DFT results

| Formula | Symmetry | Theory | Shear modulus [GPa] | Young's modulus [GPa] |
|---|---|---|---|---|
| α-ZnP2O6 | C2/c | DFT-r2SCAN | 45 | 116 |